## Ge$_{2}$S in Cmcm, no. 63
r²SCAN+D4 results
shear modulus of elasticity: 26 GPa
Young's modulus (Y): 62 GPa

## beta-zirconium molybdate
HSE06 results
theoretical smallest direct gap: 4.45 eV

## CuTaO3 in R-3
r²SCAN+U results
atomic volume: 11.7 Å3/atom

## BaSrZnWO$_{6}$ in F-43m, no. 216
r2SCAN results
enthalpy of formation: -2.70 eV/atom